DFT results

When the band of the bend of OH bonded to Si (mixed with the Si-O stretch of OH bonded to Si; motion of the slab's own bonds; the 2nd highest in wavenumber of 3 such; one mode per cell) at the reacting site before the step O-H* + (O)2Hf(C5H5)(NMe2)* → (O)3Hf(C5H5)* + HNMe2 (earlier: HfCp(NMe2)3 binds at O-H and loses NMe2 as HNMe2, then the grafted group loses NMe2 as HNMe2 to another O-H) on amorphous SiO2 with 4.1 OH per nm² (1.5 nm² cell) is calculated with GGA-PBEsol (remark: such values missed their lab check in r2SCAN+rVV10; one small patch, and a learned potential made the glass), the harmonic frequency is 1067 1/cm.